Within HSE06-D3(BJ) on r2SCAN+rVV10 geometries, AbbA CbA stacking of PtSSe (S-Pt-Se, bottom to top) on GaS (stacking listed bottom to top, anions in uppercase, layers strained to a common in-plane lattice constant) (remark: not checked against measurements) is found to have a potential step (top vacuum minus bottom vacuum) of 612.6 mV. Interstitial H (charge +1; 0.9 Å into the amorphous SiO2 from the interface; nearest its centre are H at 0.0 Å, O at 1.0 Å and O at 1.7 Å) in a stack of amorphous HfO2 film on amorphous SiO2 was studied in PBEsol on HSE06 geometries (remark: atoms' shifts narrowly missed their lab check; one small model of the interface), where its initial-state O 1s binding energy shift due to the defect, for a single atom 1.0 Å from the defect centre equals 2.14 eV, its initial-state O 1s binding energy shift due to the defect, for a single atom 1.7 Å from the defect centre equals 0.87 eV, its initial-state Si 2p binding energy shift due to the defect, for a single atom 2.2 Å from the defect centre equals 0.91 eV, its initial-state Si 2p binding energy shift due to the defect, for a single atom 2.6 Å from the defect centre equals 0.37 eV, its initial-state O 1s binding energy shift due to the defect, for a single atom 2.8 Å from the defect centre equals 0.26 eV and its defect-induced initial-state O 1s binding-energy shift for one atom 2.9 Å from the defect center (lower-valued of 2 site types at that distance) equals 0.31 eV. Within r2SCAN+rVV10, a gain peak (mostly the O-H stretch of weakly hydrogen-bonded OH bonded to Si) in the infrared difference spectrum (after less before, reacting groups only, field normal to the surface, 20 cm-1 line width) of the step O-H* + SiMe3(NMe2) → O-SiMe3* + HNMe2 on Si0.5Ge0.5(100) decorated with OH on each dimer's Si atom and H on its Ge atom, zigzag along the row (computational cell 1.2 nm² in area) (remark: not checked against measurements; one random arrangement of the alloy; the product may have lower forms) is found to have an integrated absorption intensity A gained per cell, as for one IR line of equal height of 32 km/mol. the reaction SiH3CH3* → CH3* + SiH3* on Si-terminated PtSi(011) (axes b < a < c) precovered with 17.7 Pt per nm² (slab area 1.58 × 10⁻¹⁴ cm² per cell) was studied in r2SCAN+rVV10//rev-vdW-DF2 (remark: the same calculation in rev-vdW-DF2 missed its lab check on clean surfaces' barriers; an adsorbed state may be short-lived; it may split as it lands; only an estimate, as no saddle converged), where its ETS − EIS, with the adsorbed reactant as initial state equals 0.50 eV.